formula; space group; case; method; remark; result; lab value
hexagonal Al3Cd2Sr; #191; -; optB88-vdW; -; cell volume per atom 23 Å³ per atom; -
cubic AlP; -; +4.5% [110]/[001] shear strain; r²SCAN; without LO-TO splitting; ω_max(Γ) 446 cm⁻¹; unstrained AlP (F-43m): zone-centre TO phonon = 54.6 meV, or 440 cm⁻¹ (300 K)
orthorhombic Al3Os2Mn; #65; fixed MnFe2Al3 cell; HISS; -; calculated Eg 0.0 eV; -
orthorhombic PdPtTi2; #65; -; MACE-MPA-0 (machine-learned potential); -; "polycrystalline shear modulus in the Voigt-Reuss-Hill approximation 53.47 GPa; E_Hill 145.7 GPa; Poisson's ratio νH in the Hill approximation 0.362; longitudinal sound velocity vl (polycrystalline) 4.839 km/s; polycrystalline shear wave velocity 2.250 km/s; Debye temperature derived from elastic moduli 301.8 K"; -
InAl3Sb2As2; Cm; -; PBEsol; -; wavenumber of the lowest-lying optical phonon at the Brillouin zone centre (negative if imaginary) 34.98 cm⁻¹; -
AgPbBr3; Pm; +1.2% biaxial strain in the (001) plane; MACE-MPA-0 (machine-learned potential); -; "strain energy per atom 0.802 meV atom⁻¹; average in-plane stress (tensile positive) 0.271 GPa"; -
cubic AlRuBa2O6; #225; -; r²SCAN+SOC; not the ground state; "maximum atom-resolved spin moment 1.903 μB; magnitude of the largest atomic orbital magnetic moment 0.022 μB"; -
trigonal Zn3CdS3Te; #156; 0.5 GPa; MACE-MPA-0 (machine-learned potential); without LO-TO splitting; ω_max(Γ) 301 cm⁻¹; -